DFT results

When CsRbAuAs [Ama2] is calculated with PET-MAD-S 1.6 (machine-learned potential), the shear modulus (Hill average) is 6.38 GPa, the Young's modulus (Hill average) is 17.05 GPa, the highest zone-centre vibration of the computed cell is 199.4 cm⁻¹, the Poisson's ratio (Hill average) is 0.336, the longitudinal speed of sound in a polycrystal is 2.113 km/s and the transverse speed of sound in a polycrystal is 1.051 km/s.
We ran LDA on AgGa₂AsSe₂ [I4̄m2, tetragonal] and found that its shear modulus (Hill average) is 25.81 GPa, its Young's modulus (Hill average) is 68.79 GPa, its elastic constant C11 is 108.5 GPa, its elastic constant C12 is 35.59 GPa, its elastic constant C13 is 57.53 GPa and its elastic constant C33 is 99.33 GPa.
We ran PET-OMat-S (machine-learned potential) on ZrNiSi₂ [P4mm, tetragonal] and found that its shear modulus (Hill average) is 57.96 GPa, its Young's modulus (Hill average) is 148.9 GPa, its highest zone-centre vibration of the computed cell is 338.4 cm⁻¹, its Poisson's ratio (Hill average) is 0.285, its longitudinal speed of sound in a polycrystal is 5.849 km/s and its transverse speed of sound in a polycrystal is 3.209 km/s.
When Ti₄In₂CO [P3̄m1, trigonal] is calculated with PET-OMat-S (machine-learned potential), the shear modulus (Hill average) is 67.55 GPa, the Young's modulus (Hill average) is 170.2 GPa, the elastic constant C11 is 193.2 GPa, the elastic constant C12 is 58.21 GPa, the elastic constant C13 is 87.40 GPa and the elastic constant C33 is 218.9 GPa.
When Ba4PI5 [C2/m] is calculated with PBEsol, the shear modulus (Hill average) is 7.02 GPa, the Young's modulus (Hill average) is 17.91 GPa, the Poisson's ratio (Hill average) is 0.276, the longitudinal speed of sound in a polycrystal is 2.274 km/s, the transverse speed of sound in a polycrystal is 1.265 km/s and the elastic Debye temperature is 117.1 K.
When ReAlPb [I4mm, tetragonal] is calculated with PBEsol, the shear modulus (Hill average) is 95.75 GPa, the Young's modulus (Hill average) is 233.9 GPa, the elastic constant C11 is 270.3 GPa, the elastic constant C12 is 107.5 GPa, the elastic constant C13 is 86.87 GPa and the elastic constant C33 is 184.0 GPa.
We ran PET-OMAD-S (machine-learned potential) on Pb₅S₄Se [R3̄m, rhombohedral] and found that its shear modulus (Hill average) is 24.51 GPa, its Young's modulus (Hill average) is 63.56 GPa, its elastic constant C11 is 84.26 GPa, its elastic constant C12 is 28.13 GPa, its elastic constant C13 is 44.12 GPa and its elastic constant C33 is 67.76 GPa.
We ran HSE06 on Mn₂NiAl₃ [P4/mmm, tetragonal] (remark: doubtful) and found that its shear modulus (Hill average) is 76.21 GPa, its Young's modulus (Hill average) is 179.9 GPa, its elastic constant C11 is 210.7 GPa, its elastic constant C12 is 34.30 GPa, its elastic constant C13 is 60.33 GPa and its elastic constant C33 is 125.6 GPa.
We ran SevenNet-l3i5 (machine-learned potential) on HfTiNbCu [P4mm, tetragonal] (remark: doubtful: it relaxed to a cell whose proportions differ from the given one's by over 8%) and found that its shear modulus (Hill average) is 30.75 GPa, its Young's modulus (Hill average) is 85.59 GPa, its elastic constant C11 is 171.7 GPa, its elastic constant C12 is 109.0 GPa, its elastic constant C13 is 120.8 GPa and its elastic constant C33 is 142.0 GPa.
We ran PBEsol on Cu2HgSiSSe3 [Cm] and found that its shear modulus (Hill average) is 26.15 GPa, its Young's modulus (Hill average) is 70.00 GPa, its Poisson's ratio (Hill average) is 0.339, its longitudinal speed of sound in a polycrystal is 4.182 km/s, its transverse speed of sound in a polycrystal is 2.066 km/s and its elastic Debye temperature is 249.6 K.
When CaSrGaSi [Amm2] is calculated with PET-MAD-S 1.6 (machine-learned potential), the shear modulus (Hill average) is 30.39 GPa, the Young's modulus (Hill average) is 73.07 GPa, the Poisson's ratio (Hill average) is 0.202, the longitudinal speed of sound in a polycrystal is 4.870 km/s, the transverse speed of sound in a polycrystal is 2.976 km/s and the elastic Debye temperature is 325.0 K.
When ScInAl₂N₄ [R3m, rhombohedral] is calculated with PET-OMat-S (machine-learned potential), the shear modulus (Hill average) is 126.2 GPa, the Young's modulus (Hill average) is 315.0 GPa, the elastic constant C11 is 404.2 GPa, the elastic constant C12 is 136.9 GPa, the elastic constant C13 is 79.25 GPa and the elastic constant C33 is 475.4 GPa.
We ran MACE-MPA-0 (machine-learned potential) on Nb₅Ga [P2/m, monoclinic] and found that its shear modulus (Hill average) is 45.17 GPa, its Young's modulus (Hill average) is 124.9 GPa, its Poisson's ratio (Hill average) is 0.383, its longitudinal speed of sound in a polycrystal is 5.322 km/s, its transverse speed of sound in a polycrystal is 2.320 km/s and its elastic Debye temperature is 299.8 K.
We ran PET-OMAD-S (machine-learned potential) on La₅PdSn₂ [I4/mmm, tetragonal] and found that its shear modulus (Hill average) is 17.40 GPa, its Young's modulus (Hill average) is 46.96 GPa, its highest zone-centre vibration of the computed cell is 134.6 cm⁻¹, its Poisson's ratio (Hill average) is 0.350, its longitudinal speed of sound in a polycrystal is 3.134 km/s and its transverse speed of sound in a polycrystal is 1.507 km/s.
We ran HSE06 on MnCo₃Ga₄ [P4/mmm, tetragonal] (remark: doubtful) and found that its shear modulus (Hill average) is 58.41 GPa, its Young's modulus (Hill average) is 145.9 GPa, its elastic constant C11 is 162.1 GPa, its elastic constant C12 is 69.90 GPa, its elastic constant C13 is 67.14 GPa and its elastic constant C33 is 142.0 GPa.
When BaCaAuP [F4̄3m, cubic] is calculated with PET-OMAD-S (machine-learned potential), the shear modulus (Hill average) is 17.85 GPa, the Young's modulus (Hill average) is 47.73 GPa, the elastic constant C11 is 98.77 GPa, the elastic constant C12 is 23.62 GPa, the elastic constant C44 is 10.29 GPa and the Poisson's ratio (Hill average) is 0.337.